Simulation summary

DFT-LDA run on In4GaAlN6 (space group P3m1, trigonal) finished: a-axis length = 3.362 Å, lattice parameter c = 16.53 Å
DFT (PBEsol) run on Zn2SnGeO6 (space group R3, rhombohedral), neutral zinc-on-germanium antisite defect, supercell size: 40 atoms finished: M_tot per cell = 1.988 μB, max. atomic spin moment m_s = 0.145 μB
r2SCAN+D3(BJ) run on Zr2Sn2S7Se (space group P3m1, trigonal), indium substituting for tin (site 2 of 2), 1 of 6 replaced (remark: doubtful: the moment doesn't fit the electron count, so bands are partly filled on this k-mesh) finished: M_tot per cell = 0.865 μB, max. atomic spin moment m_s = 0.096 μB
revPBE run on NaNbO2 (space group P6_3/mmc, hexagonal), (11-20) face, film 6.0 angstroms in thickness (remark: doubtful: it includes the strain energy of another functional's geometry) finished: surface energy per unit area = 1.6 J/m^2
DFT (PBEsol) run on Mn2ZnAl (space group P4/mmm, tetragonal), (110) face, film 7.7 angstroms in thickness finished: work function φ = 4.4 eV
PBE+rVV10L run on Ni2MgSn (space group Fm-3m), (110) surface, 8.6 Å film (remark: doubtful: it includes the strain energy of another functional's geometry) finished: surface energy per unit area = 1.2 J/m^2
PBE+D3(BJ) run on ordered Sn0.5Si0.5O2 (space group Pmn2_1, orthorhombic), (100) face, film 7.4 angstroms in thickness finished: calculated band-gap energy = 0.5 eV
DFT-LDA run on As3P (space group R-3m, rhombohedral) finished: heat of formation = 0.0 eV atom⁻¹
DFT (PBE) run on Na3ClI2 (space group P-3m1), (11-20) surface, 4.4 Å film finished: surface energy per unit area = 0.1 J/m^2
DFT (PBE) run on IrPtSi2 (space group Pmc2_1, orthorhombic) finished: atomic volume = 15 Å³ per atom
DFT (PBE) run on GeSi2C2Sn (space group P3m1) finished: density of electronic states g(E) within roughly 0.2 eV on either side of the Fermi level = 0.126 states/eV per atom
optB86b-vdW run on alpha-strontium disilicide, (001) face, film 6.5 angstroms in thickness finished: work function φ = 3.5 eV
DFT (PBE) run on trigonal strontium digermanide, lanthanum substituting for strontium, 1 of 9 replaced finished: a-axis length = 4.199 Å, lattice parameter c = 5.055 Å, mean distance between the dopant and its 6 nearest neighbours = 3.160 Å, relative change in volume per atom = -0.982 %
HSEsol run on CaHfO2Te (space group I4mm, tetragonal), (100) face, film 7.6 angstroms in thickness finished: calculated band-gap energy = 1.8 eV
DFT (PBEsol) run on MnFeAuAl (space group F-43m, cubic), cobalt substituting for gold, 1 of 8 replaced finished: a-axis length = 5.944 Å, mean distance between the dopant and its 8 nearest neighbours = 2.447 Å, relative change in volume per atom = -2.411 %
r2SCAN meta-GGA run on Li2IrGa (space group F-43m, cubic), zinc substituting for gallium, 1 of 8 replaced finished: density of electronic states g(E) within roughly 0.4 eV on either side of the Fermi level = 0.267 states/eV per atom
PBE+D3(BJ) run on Cd2Hg2SeTe3 (space group R3m), (11-20) surface, 9.3 Å film finished: calculated minimum vertical band gap = 1.115 eV
DFT (PBEsol) run on PaIr3 (space group P4/mmm), neutral Ir vacancy (site 1 of 2), under +2.4% of biaxial strain in the (001) plane, 32-atom cell finished: average nearest-neighbor outward relaxation at the defect site = -0.019 Å, maximum atomic displacement in the host lattice = 0.096 Å
PET-OMat-S (machine-learned potential) run on Sc6B2TlSn (space group Fm-3m, cubic) finished: heat of formation = -0.5 eV atom⁻¹
r2SCAN meta-GGA run on InGaSe3 (space group R32, rhombohedral), zinc substituting for gallium, 1 of 6 replaced finished: a-axis length = 6.720 Å, lattice parameter c = 18.18 Å, mean distance between the dopant and its 6 nearest neighbours = 2.674 Å, relative change in volume per atom = 0.057 %
PET-MAD-S 1.6+D3(BJ) (machine-learned potential) run on Janus SnSSe, sheet, 1L nanosheet finished: heat of formation = -0.4 eV atom⁻¹
HSE06 hybrid DFT run on Ge2Sb2Te5 (space group Cm), (010) surface, 6.1 Å film finished: ionisation energy = 4.8 eV
DFT (PBE) run on Au2O3 (gold(III) oxide) (space group Fdd2, orthorhombic), (010) face, film 9.6 angstroms in thickness finished: conduction band minimum below the vacuum level = 6.1 eV
DFT (PBEsol) run on InN (indium nitride) (space group F-43m, cubic), (110) face, film 8.8 angstroms in thickness finished: surface energy per unit area = 1.5 J/m^2